Calculated properties

La4SrTe5 (I4/m) (spin-orbit: if heavy) was studied in the bands' velocities (r²SCAN, with PBEsol's spin-orbit correction), where its plasma energy in r2SCAN, with any correction for spin-orbit coupling equals 3.90 eV.
AlW (P4/nmm) was studied in the bands' velocities (r²SCAN, with PBEsol's spin-orbit correction), where its plasma energy in r2SCAN, with any correction for spin-orbit coupling equals 4.38 eV.
Hf4GaGe (I422) was studied in the bands' velocities (r²SCAN, with PBEsol's spin-orbit correction), where its plasma energy in r2SCAN, with any correction for spin-orbit coupling equals 3.53 eV.
Within the bands' velocities (r²SCAN, with PBEsol's spin-orbit correction), W3V (Fm-3m) is found to have a plasma energy in r2SCAN, with any correction for spin-orbit coupling of 6.41 eV.
Within the bands' velocities (r²SCAN, with PBEsol's spin-orbit correction), SnNb4C2 (Cmcm) is found to have a plasma energy in r2SCAN, with any correction for spin-orbit coupling of 2.97 eV.
Within the bands' velocities (r²SCAN, with PBEsol's spin-orbit correction), Al5CuW2 (P4/mmm) is found to have a plasma energy in r2SCAN, with any correction for spin-orbit coupling of 1.94 eV.
Within the bands' velocities (r²SCAN, with PBEsol's spin-orbit correction), In4Au3Rb (P4/mmm) is found to have a plasma energy in r2SCAN, with any correction for spin-orbit coupling of 4.96 eV.
Within the bands' velocities (r²SCAN, with PBEsol's spin-orbit correction), Si5Te6 (R-3m) is found to have a plasma energy in r2SCAN, with any correction for spin-orbit coupling of 2.79 eV.